With LAK, we obtain for CrMo3N4 (P2/m, No. 10) (remark: doubtful) a density of states within about 0.2 eV of the Fermi level of 0.489 states/eV per atom. With DFT-PBE, we obtain for NbTiCN (R3m, No. 160) a density of states within about 0.2 eV of the Fermi level of 0.337 states/eV per atom and a mean Fermi velocity of 6.472 10⁵ m/s. With DFT (LDA), we obtain for CoMnS (F-43m, No. 216) a calculated band gap of 0.00 eV. With DFT-PBEsol, we obtain for MnFeCoNi (Pmm2) (-1.6% biaxial strain in the (001) plane) a density of states within about 0.2 eV of the Fermi level of 1.186 states/eV per atom, a mean Fermi velocity of 2.286 10⁵ m/s, a spin polarisation near the Fermi level of 29.48 %, a largest spin moment on one atom of 2.067 μB and a mean in-plane stress, positive in tension of -9.373 GPa.